Computed values

Formula & Symmetry & System & Functional & Remark & Result \\
\hline
am-HfO$_{2}$ with a surface OH concentration of 6.7 per nm² & - & surface O atom (bonded to 2 H and Hf; donating an H bond to Br, donating an H bond to O; 0.1 Å below the adsorbate-free surface's top heavy atom) beside reacted HBr (split into Br (with no bond to the surface) and H (on O)), coverage 0.84 per nm² & r2SCAN on r2SCAN+rVV10 geometries & one small patch, and a learned potential made the glass; other products may be lower & ground-state partial charge on O from Bader analysis -1.33 e; Bader charge of O with the core hole (hole charge included) -0.82 e \\
hydroxylated α-Al$_{2}$O$_{3}$(0001) (15.3 bridging OH/nm²) & - & surface O atom (bonded to H and Al, and to W of the adsorbate; donating an H bond to O; 0.5 Å above the adsorbate-free surface's top heavy atom) beside intact adsorbed WF6, coverage 0.73 per nm² & r2SCAN on r2SCAN+rVV10 geometries & a bond of the surface opens & ground-state partial charge on O from Bader analysis -1.31 e; Bader charge of O with the core hole (hole charge included) -0.83 e \\
InGaZnO$_{4}$ & P2/m, #10 & Hf replacing In next to a vacant Zn site, Ga and Zn ordered in rows, charge -1, on the In site with 6 O at 2.17 to 2.23 Å & r2SCAN & - & mean Bader charge per atom for 3 O atoms lying 3.1 Å from the defect center -1.28 e; Bader partial charge q on one oxygen atom lying 3.2 Å from the defect center -1.33 e; Bader partial charge q on one oxygen atom lying 3.7 Å from the defect center -1.28 e; Bader partial charge q on one oxygen atom lying 3.8 Å from the defect center -1.31 e; Bader partial charge q on one zinc atom lying 4.3 Å from the defect center 1.33 e; Bader partial charge q on one gallium atom lying 4.4 Å from the defect center 1.94 e \\
α-cristobalite SiO2(101) with 4.9 single silanols per nm² & - & O atom (in C2H6AlO; bonded to H and Al; accepting an H bond from O) of the adsorbed product of the step O-AlEt2* + H2O → O-AlEt(OH)* + C2H6 (earlier: AlEt3 monomer binds at O-H and loses Et as C2H6), coverage 0.61 per nm² & r2SCAN on r2SCAN+rVV10 geometries & the product may have lower forms & ground-state partial charge on O from Bader analysis -1.44 e; Bader charge of O with the core hole (hole charge included) -0.82 e; ΔN$_{Bader}$ of the adsorbate (core-hole state minus ground state, overestimates charge transfer) 0.12 \\
HfZrO$_{4}$ & Pc, #7 & Zn replacing Hf, polar orthorhombic phase, Hf and Zr in alternate (001) planes, charge -2 & r2SCAN & - & Bader partial charge q on one oxygen atom lying 3.2 Å from the defect center -1.32 e; Bader partial charge q on one zirconium atom lying 3.3 Å from the defect center 2.66 e; Bader partial charge q on one zirconium atom lying 3.4 Å from the defect center 2.67 e; mean Bader charge per atom for 2 Zr atoms lying 3.5 Å from the defect center 2.67 e; Bader partial charge q on one hafnium atom lying 3.6 Å from the defect center 2.66 e; Bader partial charge q on one oxygen atom lying 3.6 Å from the defect center -1.32 e \\
OH-terminated m-ZrO$_{2}$(-111) (4.5 bridging OH nm⁻²) & - & surface O atom (bonded to 3 Zr, and to Zr of the adsorbate; 0.9 Å below the adsorbate-free surface's top heavy atom) beside the adsorbed product of the step O-Zr(C5H5)(NMe2)2* + H2O → O-Zr(C5H5)(NMe2)(OH)* + HNMe2 (earlier: ZrCp(NMe2)3 binds at O-H and loses NMe2 as HNMe2), coverage 0.75 per nm² & r2SCAN on r2SCAN+rVV10 geometries & the product may have lower forms & ground-state partial charge on O from Bader analysis -1.35 e; Bader charge of O with the core hole (hole charge included) -0.84 e \\
bare Mo(110) slab & - & O atom (in CO; bonded to C, and to 2 Mo of the surface; one of 2 alike) of the adsorbed product of the step Co(C5H5)(CO)* → Co(C5H5)* + CO* (earlier: CoCp(CO)2 dissociates at its bond to CO), coverage 0.89 per nm² & r2SCAN on r2SCAN+rVV10 geometries & the product may have lower forms & ground-state partial charge on O from Bader analysis -1.20 e; Bader charge of O with the core hole (hole charge included) -0.79 e; ΔN$_{Bader}$ of the adsorbate (core-hole state minus ground state, overestimates charge transfer) 0.87; range of initial-state O 1s core-level shifts among like atoms (max − min) 0.07 eV \\
pristine TiN (100) facet & - & O atom (bonded to C, and to Ti of the surface; O-C 1.17 Å, O-surface Ti 2.46 Å; one of 3 alike) of intact adsorbed Mo(CO)6, coverage 0.86 per nm² & r2SCAN on r2SCAN+rVV10 geometries & - & ground-state partial charge on O from Bader analysis -1.23 e; Bader charge of O with the core hole (hole charge included) -0.79 e; ΔN$_{Bader}$ of the adsorbate (core-hole state minus ground state, overestimates charge transfer) 0.82; range of initial-state O 1s core-level shifts among like atoms (max − min) 0.15 eV \\
c-In$_{2}$O$_{3}$ & - & C replacing O next to C replacing O, charge +2 & r2SCAN & - & mean Bader charge per atom for 2 O atoms lying 3.6 Å from the defect center -1.27 e; mean Bader charge per atom for 2 In atoms lying 3.8 Å from the defect center 1.89 e; mean Bader charge per atom for 2 O atoms lying 3.9 Å from the defect center -1.27 e \\
β-Si3N4 & P63/m & O on N's site next to P on Si's site, charge 0, on the N site with 3 Si at 1.73 Å, atom: O with 2 Si at 1.64 Å, part of the defect & r2SCAN & - & ground-state q$_{Bader}$(O) -1.63 e \\
pristine p(2×2)-reconstructed Si(100) with buckled dimers & - & O atom (bonded to C, and to Si of the surface) of intact adsorbed hexafluoroacetylacetone (enol), coverage 0.85 per nm² & r2SCAN on r2SCAN+rVV10 geometries & - & ground-state partial charge on O from Bader analysis -1.38 e; Bader charge of O with the core hole (hole charge included) -0.82 e; ΔN$_{Bader}$ of the adsorbate (core-hole state minus ground state, overestimates charge transfer) 0.21 \\
wurtzite ZnO & - & Ag replacing Zn next to a H interstitial defect, charge 0 & r2SCAN & - & Bader partial charge q on one oxygen atom lying 2.0 Å from the defect center -1.25 e; mean Bader charge per atom for 2 O atoms lying 2.4 Å from the defect center -1.23 e; Bader partial charge q on one oxygen atom lying 2.5 Å from the defect center -1.23 e; mean Bader charge per atom for 2 Zn atoms lying 3.1 Å from the defect center 1.28 e; Bader partial charge q on one zinc atom lying 3.2 Å from the defect center 1.28 e; Bader partial charge q on one oxygen atom lying 3.2 Å from the defect center -1.27 e \\
bare Ru(0001) slab & - & O atom (in C6H5CoO; bonded to C, and to Ru of the surface) of reacted CoCp(CO)2 (split into C6H5CoO (on Ru) and CO (on Ru)), coverage 0.99 per nm² & r2SCAN on r2SCAN+rVV10 geometries & other products may be lower & ground-state partial charge on O from Bader analysis -1.13 e; Bader charge of O with the core hole (hole charge included) -0.76 e; ΔN$_{Bader}$ of the adsorbate (core-hole state minus ground state, overestimates charge transfer) 0.85 \\